Calculated properties

2H delafossite AgAlO2, +1.5% uniaxial strain parallel to [1-100]
functional: DFT (r2SCAN)
energy difference ΔE with respect to the unstrained lattice: 2.034 meV per atom
longitudinal stress in uniaxial tension (+) or compression (−): 4.154 GPa

half-Heusler TaIrGe, under biaxial strain of +1% in the (110) plane
functional: DFT-PBEsol
remark: without LO-TO splitting
highest-frequency Γ mode without LO–TO splitting: 208 cm-1

Ag5Co (P4/mmm)
functional: DFT-PBEsol
cell volume per atom: 15.7 Å³ per atom

LaCo (R-3m)
functional: DFT (r2SCAN)
lattice constant a: 4.001 angstrom
unit cell dimension c: 22.21 angstrom
D_calc: 6.401 g/cm^3
average nearest-neighbor distance ⟨dNN⟩: 2.627 angstrom